compound; system; functional; remark; transition level above valence band of amorphous InGaZn4O7 (+6/+5) [eV]
O vacancy with added NH near the a-HfO2/a-InGaZn4O7 interface; at a depth of 0.2 Å in amorphous HfO2 from interface 1; HISS; "one site in one model; the passivant doesn't stay bonded at the defect; the defect moves or rebonds away from this site; a nearby site is lower; a lower state of another sort isn't counted; includes a wider rearrangement of the stack; an unsure charge correction; the same calculation in HSE06 missed its lab check"; 1.39